Q: What does r²SCAN ΔSCF on r²SCAN+rVV10 geometries give for a surface Al atom (bonded to 5 O, and to F of the adsorbate; 1.3 Å below the adsorbate-free surface's top heavy atom; one of 2 alike) beside reacted SnF4 (split into F3HOSn (with OH from the slab, on O) and F (on Al)) on hydroxylated α-Al₂O₃(0001) surface with 15.3 bridging OH groups per nm² (adsorption density 0.73 nm⁻²) (remark: its lab check passed, but had no case like this; its calibration, in a metal, may not carry over; other products may be lower)?
A: The binding energy Eb of the aluminum 2p3/2 level with respect to the vacuum level of the surface without adsorbates (calibrated to one measured line) is 77.96 eV.

Task: estimate the PBEsol ΔSCF on r²SCAN+rVV10 geometries result for a surface Al atom (bonded to 6 Ru and Al, and to F of the adsorbate; 0.2 Å above the adsorbate-free surface's top heavy atom; one of 2 alike) beside intact adsorbed MoF6 on RuAl(110) (clean surface) (adsorption density 1.00 nm⁻²) (remark: its lab check passed, but had no case like this; partly dissociated, with a bond stretched by over 18%; its calibration, in a metal, may not carry over; at best metastable, as a reacted form is lower).
Answer: binding energy Eb of the aluminum 2p3/2 level with respect to the Fermi energy after calibration to one experimental line 72.37 eV